First-principles data

PBE run on B1 Na3 S3 (space group C2/c) finished: formation energy = -0.96 eV/atom